DFT results

Formula & Functional & Remark & Closest Hf(ads)–N(surf) contact [Å] & Shortest bond between an Hf atom of the adsorbate and an Hf atom of the surface [Å] & Closest C(ads)–Hf(surf) contact [Å] & Closest Cl(ads)–Hf(surf) contact [Å] & Length of the longest Hf-C bond within the adsorbed species [Å] & Largest C-C bond length inside the adsorbate [Å] \\
\hline
Hf(NH3)CpCl2 adsorbed on Hf/N-terminated HfN(100) & rev-vdW-DF2 & the program warned about an electronic state; some starts fell apart, so it may be short-lived & 2.29 & 3.17 & 2.74 & 2.53 & 2.55 & 1.45 \\